DFT results

When PdPtAl₂ (space group Fm3̄m, #225) is calculated with r²SCAN, the absorption cross section per particle volume (C_abs/V) for a small sphere immersed in water, 400 to 700 nm is 31 μm²/μm³ and the absorption cross section per particle volume (C_abs/V) for a small sphere immersed in water, 700 to 1350 nm is 1.2 μm²/μm³. We ran r²SCAN on Ag₂Zn₂Ga₃ (space group C2/m, #12) and found that its absorption cross section per particle volume (C_abs/V) for a small sphere immersed in water, 400 to 700 nm is 8.2 μm²/μm³ and its absorption cross section per particle volume (C_abs/V) for a small sphere immersed in water, 700 to 1350 nm is 1.9 μm²/μm³. When LaPd₅ (space group Cmmm, #65) is calculated with r²SCAN, the absorption cross section per particle volume (C_abs/V) for a small sphere immersed in water, 400 to 700 nm is 15 μm²/μm³ and the absorption cross section per particle volume (C_abs/V) for a small sphere immersed in water, 700 to 1350 nm is 5.1 μm²/μm³. When CaFeSn3 (space group I4mm) is calculated with r²SCAN, the absorption cross section per particle volume (C_abs/V) for a small sphere immersed in water, 400 to 700 nm is 14 μm²/μm³ and the absorption cross section per particle volume (C_abs/V) for a small sphere immersed in water, 700 to 1350 nm is 5.3 μm²/μm³. When Ba₂Sc₂Sn₂O (space group I4/mmm, #139) is calculated with r²SCAN, the absorption cross section per particle volume (C_abs/V) for a small sphere immersed in water, 400 to 700 nm is 15 μm²/μm³ and the absorption cross section per particle volume (C_abs/V) for a small sphere immersed in water, 700 to 1350 nm is 5.5 μm²/μm³. We ran r²SCAN on Rh₄Ga₃Ge (space group P4/mmm, #123) and found that its absorption cross section per particle volume (C_abs/V) for a small sphere immersed in water, 400 to 700 nm is 16 μm²/μm³ and its absorption cross section per particle volume (C_abs/V) for a small sphere immersed in water, 700 to 1350 nm is 6.2 μm²/μm³. We ran r2SCAN+rVV10 on Y₅AlTe₄ (space group I4/m, #87) and found that its absorption cross section per particle volume (C_abs/V) for a small sphere immersed in water, 400 to 700 nm is 19 μm²/μm³ and its absorption cross section per particle volume (C_abs/V) for a small sphere immersed in water, 700 to 1350 nm is 11 μm²/μm³. We ran r²SCAN on V2FeNi (space group P4/mmm) and found that its absorption cross section per particle volume (C_abs/V) for a small sphere immersed in water, 400 to 700 nm is 12 μm²/μm³ and its absorption cross section per particle volume (C_abs/V) for a small sphere immersed in water, 700 to 1350 nm is 5.3 μm²/μm³.